First-principles data

r²SCAN predicts that the (101) surface of Y5NiAu4 (P4/mmm) (6.9 Å film) has an electron work function of 3.37 eV.

rMS-RPBEl predicts that Cs2UI5Br (I4mm) has a maximum spin magnetic moment on a single atom of 2.103 Bohr magnetons.

rVV10 predicts that P incorporated on the N sublattice (P_N) (site 1 of 3) in N5S5Cl (C2/c, No. 15) (1/20 substitution) has a ΔE_sub of -0.30 eV.

SOGGA predicts that LuLiSe2 (R-3m, No. 166) has a V/N of 21.1 Å³/atom.

AM05 gives WMoSr4O8 (Cmmm, No. 65) a density of states within about 0.4 eV of the Fermi energy of 0.365 states/eV per atom and a maximum spin magnetic moment on a single atom of 0.003 Bohr magnetons.

BEEF-vdW gives InZn2Ba4(10-11) (R-3m, No. 166) (d_slab = 14.6 Å) an electron work function of 2.56 eV.

r²SCAN gives Nb4N5 (I4/m, No. 87) a density of states within about 0.2 eV of the Fermi energy of 0.201 states/eV per atom.

MACE-MPA-0 (machine-learned potential) gives tetragonal YC2(001) (d_slab = 15.4 Å) a surface energy γ of 1.48 J/m².